Calculations on CdI2-type PdTe2 with r2SCAN+D3(BJ) (remark: without LO-TO splitting) yield a highest optical phonon frequency at Γ of 182 cm⁻¹.
With MACE-MPA-0 (machine-learned potential), we obtain for Hf3VN4 (space group P-6m2, no. 187) (remark: without LO-TO splitting) a highest optical phonon frequency at Γ of 571 cm⁻¹.
With PET-OMAD-S (machine-learned potential), we obtain for SbAsO4 (space group I41/a) a lowest ω_opt(Γ) (< 0 if imaginary) of -53.01 cm⁻¹.
Calculations on Ba2MgSeO6 (space group Fm-3m, no. 225) with r2SCAN meta-GGA yield a ΔH_f of -2.29 eV atom⁻¹.
With HSE06 hybrid DFT, we obtain for SrLaAgSSe2 (space group Cmcm, no. 63) a lowest ω_opt(Γ) (< 0 if imaginary) of 48.15 cm⁻¹.
Calculations on AuCu4 (space group I4/m, no. 87) with r2SCAN+rVV10 yield a ΔH_f of -0.02 eV atom⁻¹.
Calculations on Ti4AlAsN2 (space group P-6m2, no. 187) with HSE06 hybrid DFT yield a cell volume per atom of 12.8 A^3/atom.
Calculations on AgIn2 (space group Fm-3m, no. 225) with r2SCAN meta-GGA (remark: without LO-TO splitting) yield a highest optical phonon frequency at Γ of 128 cm⁻¹.